Task: estimate the HSE result for Cr substituting for Sn in Ti3Sn (space group Pm-3m) (site fraction 1/8).
Answer: mean density of states in a window of roughly ±0.4 eV centred on EF 0.830 states/eV per atom

Task: estimate the r²SCAN result for neutral antisite Au on the Ag sublattice (site 3 of 3) in AuAg5Zn6 (space group P-1) (supercell of 24 atoms) (remark: doubtful: the k-mesh, or the interpolation on it, may be too coarse).
Answer: mean density of states in a window of roughly ±0.4 eV centred on EF 0.225 states/eV per atom